Simulation summary

1. L12 TiIr3 [Pm-3m]: PBEsol density of states within about 0.2 eV of the Fermi level 0.668 states/eV per atom, mean Fermi velocity 4.886 10⁵ m/s
2. tetragonal LiHg2AlSe4 [I-4, no. 82]: DD-RSH-CAM computed smallest direct gap 2.172 eV
3. tetragonal Sr2MgNSb [P4/mmm, no. 123]: N12 (remark: doubtful: the cell and its end members may not have kept one structure) energy of mixing from Sr3NSb and Mg3NSb in the Pm-3m structure 20.11 meV/atom
4. SrZn2P2 [P-3m1], at 12 GPa: LDA hole mass (harmonic mean over directions) 0.208 m_e